compound & case & theory & remark & log10 r (r in s⁻¹ per free site), from the gas phase at 1 Torr and 100 °C & log10 r (r in s⁻¹ per free site), from the gas phase at 1 Torr and 200 °C & log10 r (r in s⁻¹ per free site), from the gas phase at 1 Torr and 300 °C & log10 r (r in s⁻¹ per free site), from the gas phase at 1 Torr and 400 °C \\
\hline
hydroxylated α-cristobalite SiO2(101) with 4.9 single silanols per nm² & reaction O-Co(iPr-amd)* + H2 → O-CoH* + HiPr-amd (co-reactant's ligand exchange; following O-H* + Co(iPr-amd)2 → O-Co(iPr-amd)* + HiPr-amd; the grafted Co is bonded to one O and one OH of the surface; iPr-amd = N,N'-diisopropylacetamidinato), in-plane supercell area 1.63 nm² & transition-state theory on HSE06-D3(BJ)//r2SCAN+rVV10 & r2SCAN+rVV10 missed its lab check on barriers; the products lie above the transition state; the reference surface isn't in its lowest form; the reference surface relaxed to a lower form & -3.5 & -2.0 & -1.0 & -0.3 \\